Simulation summary

Q: What does DFT-PBEsol give for Al0.83Sc0.17N in the NaCl (B1) structure containing 8.33% gadolinium on the metal sites (stress-free, Al36Sc8Gd4N48 SQS supercell, one configuration) (remark: not checked against measurements)?
A: The cell parameter a is 4.233 Å.

Q: What does HSE06 on r²SCAN geometries give for C-site O at the 30° Si-core Shockley partial in SiC [F-43m, no. 216] (Burgers vector 1/6⟨112⟩, line along ⟨110⟩, glide plane (111), core structure: glide set, with its core atoms paired along the line, one defect per 12.3 Å of line) (remark: the same calculation in r2SCAN missed its lab check in Si)?
A: The defect–dislocation interaction energy at defect charge q = +2, with attraction counted as positive is 0.42 eV, the defect–dislocation interaction energy at defect charge q = +1, with attraction counted as positive is 0.69 eV and the defect–dislocation interaction energy at defect charge q = 0, with attraction counted as positive is 1.27 eV.

Task: estimate the harmonic transition-state theory on RPBE//rev-vdW-DF2 result for CH2C(O)CH2O* dissociation to CH2C(CH2)O* + O* at the (111) surface of copper.
Answer: log10 k_fwd (s⁻¹) at 200 °C 3.5, log10 k_fwd (s⁻¹) at 300 °C 5.2, log10 k_fwd (s⁻¹) at 400 °C 6.4 and log₁₀(k_−1/s⁻¹), reverse step, per site with θ = 1 for each reacting adsorbate, T = 300 °C 7.6

Task: estimate the LAK on r²SCAN geometries result for an O atom (bonded to 1 In and 2 Ga; 2.66 Å from the defect) at an O vacancy holding one H (charge -1; as H on metal; the missing O was bonded to 2 Ga and 1 Zn; nearest metals Ga at 2.0 Å, Ga at 2.2 Å, In at 2.6 Å, Zn at 2.6 Å and Ga at 3.3 Å) in low-density a-InGaZnO4 model with ρ = 5.24 g·cm⁻³ (remark: such values missed their lab check; a learned potential made the glass; it may ionize in a larger cell; metals trap two of the electrons, and in HSE06 such forms are almost never as stable as charge +1).
Answer: ¹⁷O NMR quadrupolar coupling parameter C_Q 4.84 MHz

Task: estimate the optB88-vdW//rev-vdW-DF2 result for atomic Si adsorbed on Si-terminated NbSi2(10-12) (remark: the same calculation in rev-vdW-DF2 missed its lab check).
Answer: ΔEf [SiH4(g)/H2(g) reference] -0.25 eV

Task: estimate the a mean-field microkinetic model on rev-vdW-DF2 (worse than guessing on published processes) result for the RuAl film grown by thermal ALD from successive RuCl4, Al(CH3)3 and H2 exposures, in that order, on Al-terminated RuAl(100) (doses: 10 Pa for 2 s then 100 Pa for 10 s then 100 Pa for 10 s, with 5 s purges) (remark: this model missed its lab check; growth from the precursor alone may be false; saturation is unsure, as dense layers rebuild the surface; self-limited growth, off the film's composition).
Answer: net number of Al atoms deposited per unit area per cycle at 200 °C 0.00 atoms/nm² and net number of Ru atoms deposited per unit area per cycle at 200 °C 3.5 atoms/nm²

Task: estimate the BEEF-vdW on rev-vdW-DF2 geometries result for an ordered monolayer of the thiol C11H22S (R-SH → RS* + H*, R = undec-10-enyl, H* on a surface anion) on pristine m-HfO2(-111) (remark: this kind of calculation missed its lab check; at one density or more, protons moved, so the layer isn't quite the equation's product).
Answer: most favorable packing density by energy per molecule (2.29 or 4.58) 2.29 molecules/nm²

Q: What does DD-PBE0 on HSE06 geometries give for the (V_N + C_Si) complex in beta-Si3N4 (charge -2, spin 1/2, on the N site with 3 Si at a mean 1.74 Å, about C1 symmetry, nucleus: Si with 4 N at 1.73 to 1.76 Å, 2.9 Å from the atom with the most spin) (remark: the isotropic part lacks core polarization)?
A: The isotropic ²⁹Si hyperfine parameter A_iso is -22.9 MHz and the ²⁹Si anisotropic HFCC A_aniso (A∥ = A_iso + 2A_aniso) is -2.27 MHz.

Task: estimate the rev-vdW-DF2 result for SiMe3(OH) adsorbed on Ir(111), with a quarter layer of O in fcc hollows (2×2) (associative (non-dissociative) adsorption at 0.98 nm⁻²) (remark: not checked against measurements).
Answer: binding energy to the surface (negative if bound) -1.01 eV

Task: estimate the harmonic transition-state theory on optB88-vdW//rev-vdW-DF2 result for the dissociation AlH(Me-amd)* → AlH* + Me-amd* on the Al/Ir-terminated IrAl(110) surface (Me-amd: N,N'-dimethylacetamidinate) (remark: the same calculation in rev-vdW-DF2 missed its lab check on barriers).
Answer: log₁₀(k_−1/s⁻¹), reverse step, per site with θ = 1 for each reacting adsorbate, T = 300 °C 10.7

Task: estimate the r²SCAN+rVV10 result for a C atom (in C4H12N2Si; bonded to 3 H and N; one of 4 alike) of reacted SiH2(NMe2)2 (split into C4H13N2Si (on Ru) and H (on Ru)) on clean Ru(0001) (surface coverage 0.99 nm⁻²) (remark: other products may be lower).
Answer: shortest C–H bond length 1.09 Å, maximum C–H bond length 1.10 Å, bond distance R(C–N) 1.46 Å and height along the surface normal, measured from the adsorbate-free slab's topmost heavy atom 4.1 Å

Q: What does optB88-vdW//rev-vdW-DF2 give for the reaction 13 NiSi2(s) + Ni(acac)2(g) → 14 NiSi(s) + 2 SiO2(s) + 10 SiC(s) + 7 H2(g) (acac: acetylacetonate) (remark: this method missed its lab check, putting depositions too far uphill)?
A: The electronic reaction energy ΔEr is -16.66 eV, the Gibbs free energy change at 200 °C for gaseous reactants and products each at 1 bar is -20.26 eV, the Gibbs free energy change at 300 °C for gaseous reactants and products each at 1 bar is -20.69 eV and the Gibbs free energy change at 400 °C for gaseous reactants and products each at 1 bar is -21.13 eV.